Computed values

MgPo in F-43m, temperature: 300; r2SCAN; LTC in the direction of easiest heat flow at 300 K from the phonon Boltzmann equation at the r2SCAN level 10.44 W m-1 K-1; direction-averaged phonon thermal conductivity of the isotopically pure crystal at 300 K from the Boltzmann transport equation with r2SCAN 10.46 W m-1 K-1; r2SCAN BTE 4ph share of heat-carrying phonon scattering at T = 300 K 21 %; phonon mean free path at 50% cumulative lattice thermal conductivity at 300 K (BTE, r2SCAN) 427.7 nm; BTE-calculated LTC along the a axis at 300 K using r2SCAN 10.44 W m-1 K-1; lattice thermal conductivity along the b axis at 300 K (BTE, r2SCAN) 10.44 W m-1 K-1